DFT results

Crystal; Space group; System; Theory; Remark; Lowest stable charge state q_min [e]
HfO2; #29; Si incorporated on the Hf sublattice paired with Al incorporated on the Hf sublattice; HSE06 hybrid DFT; shallow levels aren't counted; -3